Computed values

monoclinic Se3 Sn1 Te2 Zn4 in Cm, monoclinic by r²SCAN -> electron band mass 0.88 m_e
Rb2TeBr4I2 in I4/m by r²SCAN -> electron band mass 0.54 m_e
orthorhombic Au1 Cl3 Rb4 in Cmmm, orthorhombic by GGA-PBEsol (remark: doubtful) -> electron band mass 0.61 m_e
orthorhombic ordered Ba₀.₅Ca₀.₅F₂ in Cmcm, orthorhombic by r²SCAN -> electron band mass 0.67 m_e
monoclinic Ba4 Si1 Sn1 Te8 in Pm, monoclinic by r²SCAN+rVV10 -> electron band mass 0.55 m_e
tetragonal C5 Pb1 Si4 in I4̄m2, tetragonal by GFN1-xTB (tight binding) (remark: doubtful) -> electron band mass 0.48 m_e
rhombohedral Ir4 Sb4 Se3 Te1 in R3, rhombohedral by mBEEF (remark: doubtful) -> electron band mass 0.64 m_e
LiHfPtAl in F-43m by r²SCAN -> electron band mass 1.66 m_e
rhombohedral cesium niobate in R3m, rhombohedral by TASK -> electron band mass 1.67 m_e
monoclinic Cd1 Na2 S2 Se2 Sn1 in C2, monoclinic by r²SCAN+D3(BJ) -> electron band mass 0.29 m_e
tetragonal rutile tin dioxide, pressurized to 15 GPa by GGA-PBEsol -> electron band mass 0.22 m_e; vs experiment: SnO2 (P42/mnm) at ambient pressure: electron mass = 0.3 m_e (density-of-states)
Al4GeHfO10 in Amm2 by r²SCAN+D3(BJ) -> electron band mass 0.53 m_e
rhombohedral Al1 As1 S1 Zn1 in R3m, rhombohedral by MGGAC -> electron band mass 0.24 m_e
CdMg3SeTe3 in Amm2 by HSE -> electron band mass 0.18 m_e
Cu2TeI3Br3 in P1 by r²SCAN+D3(BJ) (remark: doubtful) -> electron band mass 0.56 m_e
rhombohedral ordered AlP₀.₂Sb₀.₈ in R3m, rhombohedral by GGA-PBEsol (remark: doubtful: the gap is so narrow that the bands may be inverted) -> electron band mass 0.14 m_e
rhombohedral As1 Cs1 Li2 in R3̄m, rhombohedral by r²SCAN -> electron band mass 0.26 m_e
tetragonal Cd2 P4 Si1 Sn1 in I4̄2m, tetragonal by r²SCAN+SOC (remark: doubtful) -> electron band mass 0.11 m_e
trigonal Al1 B1 Ga2 N4 in P3m1, trigonal by vdW-DF3-opt1 -> electron band mass 0.30 m_e
monoclinic Mg1 S1 Se1 Te2 Zn3 in Pm, monoclinic by HSE -> electron band mass 0.16 m_e
tetragonal Au1 Cu1 Ga2 Se4 in I4̄, tetragonal by r²SCAN+D3(BJ) (remark: doubtful: the gap is so narrow that the bands may be inverted) -> electron band mass 0.04 m_e
tetragonal Al3 As2 P1 in I4̄m2, tetragonal by SG4 (remark: doubtful) -> electron band mass 0.30 m_e
cubic F1 O4 Rb3 S1 in P4̄3m, cubic by r²SCAN -> electron band mass 0.50 m_e
monoclinic Al1 As3 Ga4 N2 in C2, monoclinic by r²SCAN -> electron band mass 0.10 m_e